DFT-HSE06 gives an O_{As}-V_{Ga} pair in As1 Ga1 (charge -1, spin 1/2, about Cs symmetry, nucleus: As with 4 Ga at 2.45 to 2.50 Å, 4.17 Å from the atom with the most spin, mean of 2 alike) a ⁷⁵As nuclear quadrupole coupling constant of 15.6 MHz, a ηQ of 0.58, an integrated spin magnetization in the atom's Voronoi volume of 0.039 electrons, a PAW-sphere s spin population of the atom of 0.001 electrons and a spin-up minus spin-down p occupation in the atom's PAW sphere of 0.023 electrons.